Calculated properties

freestanding HfO2 membrane with (001) faces and 6 cation layers, derived from the polar oIII polymorph (Pca2_1), polarized along c, with OH⁻ and H⁺ bound to the positive and negative surfaces respectively, each at a coverage of 1 per 26 Å² by r²SCAN on r²SCAN+rVV10 geometries (remark: not checked against measurements) -> surface formation energy (mean of both faces, relative to the crystal and free H2O at 0 K) 1.36 J m-2, total energy referenced to the bulk monoclinic (P21/c) crystal and isolated H2O molecules at T = 0 K 433.5 meV per cation, E(parent bulk) − E(monoclinic P21/c bulk) 61.7 meV per cation
m-ZrO2 (-101) slab in vacuum (P21/c, 8 cation layers), surface oxygen replaced by chlorine (2 Cl per O), 1 O exchanged per side per 35 Å² by r²SCAN+rVV10 (remark: not checked against measurements) -> surface formation energy (mean of both faces, relative to the crystal and free HCl and H2O at 0 K) 0.63 J m-2, E_rel w.r.t. bulk monoclinic P21/c, HCl(g) and H2O(g) at 0 K 173.7 meV per cation, energy of the exchange reaction between the bare film and HCl, evolving H2O, per O replaced by 2 Cl (negative if exothermic) -2.263 eV, size of the vacuum-level shift from one face to the other 0.00 eV, ionisation energy change ΔIE from the bare film (bulk band-edge reference, two-face average) 2.33 eV
unsupported (110) nanosheet comprising 8 cationic layers of t-Hf0.5Zr0.5O2 (P42/nmc), indices based on a 3.6 × 3.6 × 5.2 Å unit cell, layered Hf/Zr ordering, bare surfaces by r²SCAN+rVV10 (remark: not checked against measurements; it may have no barrier to the lower form; only metastable) -> surface formation energy (mean of both faces) 2.06 J m-2, excess energy over the monoclinic bulk crystal (space group P21/c) 516.5 meV per cation, energy relative to the most stable structure found for this film 89 meV per cation, size of the vacuum-level shift from one face to the other 0.01 eV
(021) ZrSi2 surface (Cmcm), outer planes as cut: Si/Si/Si/Zr at depths of 0.0/0.9/1.3/2.0 Å, axes: 3.7 × 14.8 × 3.7 Å by r²SCAN+rVV10//rev-vdW-DF2 (remark: not checked against measurements; the surface reconstructs far from this termination) -> surface formation energy (at mid-range chemical potentials) 1.92 J m-2